Calculated properties

Formula & Theory & Remark & Conduction offset (film less substrate) [eV] & experiment \\
\hline
F$\bar{4}$3m GaP(110)/Fd$\bar{3}$m Ge(110) heterojunction & r2SCAN+rVV10 & this method missed its lab check & 0.38 & the interface of Ge with GaP: conduction band offset = 0.77 eV (in size, (110) face, amorphous Ge on GaP(110), photoemission) \\
F$\bar{4}$3m GaSb(110)/I$\bar{4}$2d CuInTe$_{2}$(110) heterojunction & r2SCAN+rVV10 & this method missed its lab check & 0.13 & - \\
F$\bar{4}$3m ZnSe(100)/F$\bar{4}$3m GaP(100) heterojunction, lattice match 2 & r2SCAN+rVV10 & this method missed its lab check & -0.04 & - \\
F$\bar{4}$3m AlSb(110)/F$\bar{4}$3m GaSb(110) heterojunction & r2SCAN+rVV10 with dielectric-dependent hybrid r2SCAN band edges & this method missed its lab check & 0.60 & the interface of GaSb with AlSb: conduction band offset = 0.51 eV (in size, (100) face, AlSb on GaSb(100), photoemission) \\
I$\bar{4}$2d CuInSe$_{2}$(110)/Fd$\bar{3}$m Ge(110) heterojunction & r2SCAN+rVV10 & this method missed its lab check & -0.79 & the interface of Ge with CuInSe2: conduction band offset = 0.25 eV (in size, amorphous Ge on fractured CuInSe2, staggered gaps, photoemission) \\
Fd$\bar{3}$m Ge(110)/F$\bar{4}$3m InP(110) heterojunction & HSE06 & this method missed its lab check & 0.16 & the interface of Ge with InP: conduction band offset = 0.04 eV (Ge's edge is the higher, (110) face, amorphous Ge on InP(110), photoemission) \\
F$\bar{4}$3m AlSb(100)/F$\bar{4}$3m CdSe(100) heterojunction, lattice match 3 & HSE06 & this method missed its lab check & 1.11 & - \\
F$\bar{4}$3m AlP(100)/F$\bar{4}$3m ZnS(100) heterojunction, lattice match 2 & r2SCAN+rVV10 with HSE06 band edges & this method missed its lab check & -0.88 & - \\
F$\bar{4}$3m BN(110)/Fd$\bar{3}$m C(110) heterojunction & r2SCAN+rVV10 & this method missed its lab check & -0.97 & - \\
F-43m GaAs(110) on F-43m CdS(110) & HSE06 & this method missed its lab check & 0.61 & - \\
F-43m ZnTe(110) on I-42d CuInSe2(110) & HSE06 & this method missed its lab check & 1.38 & - \\
F$\bar{4}$3m BeS(110)/F$\bar{4}$3m BAs(110) heterojunction & HSE06 & this method missed its lab check & -0.19 & - \\
F$\bar{4}$3m GaAs(110)/I$\bar{4}$2d CuInSe$_{2}$(110) heterojunction & r2SCAN+rVV10 with dielectric-dependent hybrid r2SCAN band edges & this method missed its lab check & 0.73 & - \\
F$\bar{4}$3m GaSb(110)/I$\bar{4}$2d CuGaTe$_{2}$(110) heterojunction & r2SCAN+rVV10 & this method missed its lab check & -0.17 & - \\
F$\bar{4}$3m BeSe(110)/I$\bar{4}$2d CuGaS$_{2}$(110) heterojunction & r2SCAN+rVV10 & this method missed its lab check & 0.83 & - \\
I-42d CuGaTe2(110) on F-43m CdSe(110) & r2SCAN+rVV10 with dielectric-dependent hybrid r2SCAN band edges & this method missed its lab check & 0.76 & - \\
F$\bar{4}$3m InP(110)/F$\bar{4}$3m CdSe(110) heterojunction & r2SCAN+rVV10 with dielectric-dependent hybrid r2SCAN band edges & this method missed its lab check & 0.32 & - \\
F$\bar{4}$3m AlAs(110)/F$\bar{4}$3m GaP(110) heterojunction & r2SCAN+rVV10 with dielectric-dependent hybrid r2SCAN band edges & this method missed its lab check & -0.10 & - \\
F$\bar{4}$3m InAs(100)/F$\bar{4}$3m AlSb(100) heterojunction, lattice match 2 & r2SCAN+rVV10 with HSE06 band edges & this method missed its lab check & -1.39 & the interface of AlSb with InAs: conduction band offset = 1.35 eV (AlSb's edge is the higher, 300 K) \\
I$\bar{4}$2d CuInTe$_{2}$(110)/F$\bar{4}$3m ZnTe(110) heterojunction & r2SCAN+rVV10 & this method missed its lab check & -0.76 & - \\
F-43m AlAs(110) on F-43m CdS(110) & r2SCAN+rVV10 & this method missed its lab check & 0.95 & - \\
F$\bar{4}$3m BeTe(110)/F$\bar{4}$3m GaAs(110) heterojunction & HSE06 & this method missed its lab check & 0.84 & - \\
F$\bar{4}$3m ZnTe(110)/I$\bar{4}$2d CuAlTe$_{2}$(110) heterojunction & r2SCAN+rVV10 & this method missed its lab check & -0.37 & - \\
F$\bar{4}$3m InP(110)/F$\bar{4}$3m ZnTe(110) heterojunction & r2SCAN+rVV10 & this method missed its lab check & -0.97 & - \\